Simulation summary

surface reaction CCCHO(ads) + O(ads) → CCCO(ads) + OH(ads) on Ru(10-15)
functional: harmonic transition-state theory on r²SCAN+rVV10//rev-vdW-DF2
remark: the same calculation in rev-vdW-DF2 missed its lab check on barriers
log10(k_f/s⁻¹) at 200 °C, per site at unit coverages: -4.5
log10(k_f/s⁻¹) at 300 °C, per site at unit coverages: -1.4
log10(k_f/s⁻¹) at 400 °C, per site at unit coverages: 0.9
base-10 logarithm of the per-site reverse rate constant in s⁻¹ at 300 °C and unit coverages: 0.4

AlH2(CH3)(ads) → AlH(CH3)(ads) + H(ads) on Al-terminated Al3Ti(110)
functional: harmonic transition-state theory on optB88-vdW//rev-vdW-DF2
remark: the same calculation in rev-vdW-DF2 missed its lab check on barriers
log10 of the forward rate constant in s⁻¹ at 200 °C: 9.6
log10 of the forward rate constant in s⁻¹ at 300 °C: 10.3
log10 of the forward rate constant in s⁻¹ at 400 °C: 10.9
base-10 logarithm of the per-site reverse rate constant in s⁻¹ at 300 °C and unit coverages: 10.7
log10 of the reaction probability per gas-surface collision at 300 °C: 0.0

reaction NiCp(NO)* → Ni(cyclo[CCHCHCHCH])(NO)* + H* on Al/Ni-terminated NiAl(110)
functional: harmonic transition-state theory on RPBE//rev-vdW-DF2
log10 of the forward rate constant in s⁻¹ at 200 °C: -5.6
log10 of the forward rate constant in s⁻¹ at 300 °C: -2.4
log10 of the forward rate constant in s⁻¹ at 400 °C: -0.2
base-10 logarithm of the per-site reverse rate constant in s⁻¹ at 300 °C and unit coverages: 4.7
log10 of the reaction probability per gas-surface collision at 300 °C: -15.3

surface reaction CH3N(CH)CH2(ads) + O(ads) → CH3N(CH)CH(ads) + OH(ads) on Mo(110)
functional: harmonic transition-state theory on rev-vdW-DF2
remark: this method missed its lab check on barriers
log10(k_f/s⁻¹) at 200 °C, per site at unit coverages: -0.9
log10(k_f/s⁻¹) at 300 °C, per site at unit coverages: 1.5
log10(k_f/s⁻¹) at 400 °C, per site at unit coverages: 3.2
base-10 logarithm of the per-site reverse rate constant in s⁻¹ at 300 °C and unit coverages: 8.0

the reaction CH2OH* → CH2* + OH* on Al-terminated RuAl(100)
functional: harmonic transition-state theory on RPBE//rev-vdW-DF2
log10 of the forward rate constant in s⁻¹ at 200 °C: 8.7
log10 of the forward rate constant in s⁻¹ at 300 °C: 9.6
log10 of the forward rate constant in s⁻¹ at 400 °C: 10.2
base-10 logarithm of the per-site reverse rate constant in s⁻¹ at 300 °C and unit coverages: 1.3

Ta(CH3O)(a) → Ta(a) + CH3O(a) on the TaSi2(10-12) surface terminated by Si
functional: harmonic transition-state theory on RPBE//rev-vdW-DF2
remark: the saddle has no imaginary mode on a rigid slab; the barrier may be too low, as DFT didn't follow the whole path
log10 of the forward rate constant in s⁻¹ at 200 °C: -10.8
log10 of the forward rate constant in s⁻¹ at 300 °C: -6.9
log10 of the forward rate constant in s⁻¹ at 400 °C: -4.1
base-10 logarithm of the per-site reverse rate constant in s⁻¹ at 300 °C and unit coverages: 6.7

reaction Ti(N(CH3)2)2(NH3)(Cp)* → Ti(N(CH3)2)2(Cp)* + NH3* on N/Ti-terminated TiN(100)
functional: harmonic transition-state theory on optB88-vdW//rev-vdW-DF2
remark: the same calculation in rev-vdW-DF2 missed its lab check on barriers
log10 of the forward rate constant in s⁻¹ at 200 °C: 10.0
log10 of the forward rate constant in s⁻¹ at 300 °C: 10.2
log10 of the forward rate constant in s⁻¹ at 400 °C: 10.4
base-10 logarithm of the per-site reverse rate constant in s⁻¹ at 300 °C and unit coverages: 0.9

reaction cyclo[CH(SiH2)CHCHCHCH]* → cyclo[CH(SiH)CHCHCHCH]* + H* on Si-terminated C49-TiSi2(021) (axes a < c < b)
functional: harmonic transition-state theory on rev-vdW-DF2
remark: this method missed its lab check on barriers; the saddle has no imaginary mode on a rigid slab; the surface itself rearranges; the barrier may be too low, as DFT didn't follow the whole path
log10 of the forward rate constant in s⁻¹ at 200 °C: 9.6
log10 of the forward rate constant in s⁻¹ at 300 °C: 10.2
log10 of the forward rate constant in s⁻¹ at 400 °C: 10.7
base-10 logarithm of the per-site reverse rate constant in s⁻¹ at 300 °C and unit coverages: 5.6